Compound	System	Theory	Remark	Result
GeO<sub>2</sub> in the amorphous state	one NH3 molecule	transition-state theory on r2SCAN+rVV10	not checked against measurements; a learned potential made the glass; may hold only below about 10^-8 Pa; uncertain by an order of magnitude or more; a real film may be far more permeable; in some cells a lower path may be missing, or one of the path's saddles is unconfirmed, so the barrier may be too low	log10 permeability in mol/(m s Pa) at 25 °C (dilute-gas limit, median of 5 cells) -18.8
amorphous La2Si2O7	one He atom, at one cell's bottleneck, in a ring of 3 La, 1 Si and 4 O atoms, centred 1.87 Å from the nearest atom of the undisturbed glass, closest contact He to O 2.09 Å	transition-state theory on r2SCAN+rVV10	not checked against measurements; a learned potential made the glass; uncertain by an order of magnitude or more; a real film may be far more permeable	log10 P at 25 °C for that cell (dilute-gas permeability P in mol/(m·s·Pa)) -32.7; log10 P at 200 °C for that cell (dilute-gas permeability P in mol/(m·s·Pa)) -25.5; log10 P at 400 °C for that cell (dilute-gas permeability P in mol/(m·s·Pa)) -21.9; log10 P at 900 °C for that cell (dilute-gas permeability P in mol/(m·s·Pa)) -18.2
Sc<sub>2</sub>O<sub>3</sub> in the amorphous state	one Kr atom, at one cell's bottleneck, in a ring of 5 Sc and 5 O atoms, centred 1.99 Å from the nearest atom of the undisturbed glass, closest contact Kr to O 2.43 Å	transition-state theory on r2SCAN+rVV10	not checked against measurements; a learned potential made the glass; bonds of the glass change; a lower path may be missing; uncertain by an order of magnitude or more; a real film may be far more permeable	log10 P at 25 °C for that cell (dilute-gas permeability P in mol/(m·s·Pa)) -110.5; log10 P at 200 °C for that cell (dilute-gas permeability P in mol/(m·s·Pa)) -75.1; log10 P at 400 °C for that cell (dilute-gas permeability P in mol/(m·s·Pa)) -57.2
amorphous SiO<sub>2</sub> with one OH group per six Si atoms (Si<sub>36</sub>O<sub>75</sub>H<sub>6</sub> model)	one Cl2 molecule, one amorphous cell, at the diffusion path's bottleneck, nearest atom 2.2 Å from its center in the gas-free matrix, minimum penetrant–matrix distance Cl–H 2.75 Å	transition-state theory on r2SCAN+rVV10	not checked against measurements; the glass is a bond-switching model; may hold only below about 10^3 Pa; uncertain by an order of magnitude or more; a real film may be far more permeable	log10 P at 25 °C for that cell (dilute-gas permeability P in mol/(m·s·Pa)) -27.9